First-principles data

## Sb2Se3 [Fdd2]
HSE06 results
calculated Eg: 0.54 eV
lab value: Sb2Se3 (Pnma): band gap = 1.2 eV (300 K)

## MgPd2PtO6 [Cmmm]
HSE06 results
calculated Eg: 0.48 eV

## Li2RaSe2 [I4/mmm]
r²SCAN results
calculated Eg: 2.42 eV

## CoCrSe2 [Pmm2]
HSE06 results
calculated Eg: 0.00 eV

## CaLaRh2In4 [Amm2]
r²SCAN results
calculated Eg: 0.00 eV

## MnTiF6 [Fm-3m]
HSE06 results
calculated Eg: 4.00 eV

## ordered Mg2.75Zn2.25Ag [Cmmm]
r²SCAN results
calculated Eg: 0.00 eV

## Cs2CaAg2(SCN)6·2H2O [P21/c]
HSE06 results
calculated Eg: 4.44 eV

## ZrSnSe3S [Pmn2_1]
HSE06 results
calculated Eg: 0.51 eV

## LiBeB14 [Imma]
r²SCAN results
calculated Eg: 0.00 eV

## Ca3PuO6 [R-3]
HSE06 results
calculated Eg: 2.85 eV

## BaEuAl4O8 [Imm2]
HSE06 results
calculated Eg: 2.26 eV

## Ag2CoV2Te6 [C2/m]
HSE06 results
calculated Eg: 0.00 eV

## InNb2F11 [Ibam]
HSE06 results
calculated Eg: 3.26 eV

## KFeNpN3 [P-1]
r²SCAN results
calculated Eg: 0.23 eV

## SrPt3O6 [Cmmm]
HSE06 results
calculated Eg: 0.95 eV